We ran HSE06 on CaYIr3Rh (R3m) and found that its density of states within about 0.4 eV of the Fermi level is 0.543 states/eV per atom, its highest zone-centre vibration of the computed cell is 231.5 cm⁻¹ and its energy of mixing from CaYIr4 and CaYRh4 in the F-43m structure is -10.96 meV/atom.
When MnCo (Pm3̄m) (ε_biax = +1.2% in the (110) plane) is calculated with PBEsol, the density of states within about 0.2 eV of the Fermi level is 0.902 states/eV per atom, the mean Fermi velocity is 3.147 10⁵ m/s, the spin polarisation near the Fermi level is 82.17 %, the largest spin moment on one atom is 2.739 μB, the energy relative to the unstrained cell is 4.220 meV/atom and the mean in-plane stress, positive in tension is 4.958 GPa.